Simulation summary

Heusler LuCu2In [Fm-3m]; GGA-PBEsol; a 6.446 Å; crystal density 10.34 g/cm3; average nearest-neighbor distance 2.791 Å; vs observed: a = 6.509 Å (MnCu2Al type)
Cu3Zn2Al5 [Cm], -1.2% uniaxial strain along [001]; GGA-PBEsol; a 12.14 Å; b lattice parameter 4.203 Å; cell parameter along the c axis 6.945 Å; crystal density 5.241 g/cm3; average nearest-neighbor distance 2.475 Å; shortest Zn–neighbor distance in the first coordination shell 2.483 Å
Co2Ru2O7 [Fd-3m]; PBE+U; a 9.883 Å
Er2Fe11Ni6 [R-3m]; GGA-PBE; a 8.394 Å; cell parameter along the c axis 12.11 Å